O-vacancy defect in a-InGaZnO4 cooled at 3 K ps⁻¹ (168-atom sample no. 7, Fermi level at the conduction band minimum, against ½O2) was studied in HSE06 (relaxed in HSE06) (remark: a learned potential made the glass; not checked against measurements), where its sum of the lowest formation energy and the long-range migration barrier, charge +2 equals 4.11 eV.